Computed values

formula & case & theory & remark & Cu 2p3/2 binding energy (referenced to the Fermi level, calibrated to one measured line) [eV] & Cu 2p3/2 relative binding energy (substrate line set to zero) [eV] \\
\hline
adsorbate-free Cu(111) & surface Cu atom (bonded to 9 Cu, and to C of the adsorbate; 0.1 Å above the adsorbate-free surface's top heavy atom) beside intact adsorbed CF3, surface coverage 1.14 nm⁻² & PBEsol ΔSCF on r²SCAN+rVV10 geometries & its lab check passed, but had no case like this & 932.98 & 0.17 \\